Simulation summary

When the (02-1) In5Te surface (No. 2) is calculated with r2SCAN+rVV10, the surface energy is 0.5 J/m².